Calculated properties

amorphous GaF3, reaction Ga(NH3)* + 3 F* → Ga vacancy + GaF3(NH3)(g) at a top Ga atom (originally bonded to 5 F), 1.39 nm² cell by HSE06-D3(BJ)//r²SCAN+rVV10 (remark: not checked against measurements; one site of one small amorphous model) → desorption energy of the etch product 2.68 eV
(110) ZnF2 with one additional ZnF2 unit, reaction ZnBr* + F* → ZnFBr(g) at the added Zn atom (originally bonded to 5 F), periodic surface cell, 1.65 nm² in area by HSE06-D3(BJ)//r²SCAN+rVV10 (remark: not checked against measurements) → desorption energy of the etch product 1.96 eV